DFT results

[r2SCAN meta-GGA] ordered KTe0.5S1.5 in P2_1/c, monoclinic: formation energy = -0.90 eV/atom
[r2SCAN meta-GGA] Fe4NbTi in F-43m, cubic, substitutional Os impurity at the Fe site (Os_Fe), 1-in-16 replacement (remark: doubtful): N(E) within ~0.4 eV of E_F = 0.931 states/eV per atom, spin polarization near the Fermi level = 3.53 %, total spin moment per cell = 28.63 μ_B, maximum local spin moment = 2.529 μ_B
[BEEF-vdW] Sc2SiTe5Y3 in C2/m, monoclinic (remark: doubtful: it includes the strain energy of another functional's geometry): ΔE_mix vs. C2/m Sc5SiTe5 and C2/m Y5SiTe5 = 10.84 meV/atom
[r2SCAN meta-GGA] Zr2Ir3In2 in R-3m, neutral Ir vacancy (11-fold site), 28-atom cell, from the pure elements: formation energy E_f = 2.14 eV